DFT results

formula, symmetry, case, theory, remark, isotropic ⁹¹Zr HFCC [MHz]
monoclinic ZrO2, P21/c, "Ga on Zr's site next to Hf on Zr's site, charge 0, spin 1/2, about C1 symmetry, nucleus: Zr with 7 O at 2.03 to 2.28 Å, 2.28 Å from the atom with the most spin", r2SCAN on HSE06 geometries, "a lower, rearranged state exists; the isotropic part is numerically unsure by about 3 MHz; the isotropic part lacks core polarization; in a test radical the isotropic part was over 25% off the all-electron value", 9.27
HZO, Pc, "point defect Au_{Hf}, polar orthorhombic phase, Hf and Zr in alternate (001) planes, charge -2, spin 1/2, about C1 symmetry, nucleus: Zr with 7 O at 2.05 to 2.23 Å, 3.44 Å from the atom with the most spin", HSE06, hardly checked against measurements for such a metal; the isotropic part is numerically unsure by about 3 MHz; the isotropic part lacks core polarization, 2.81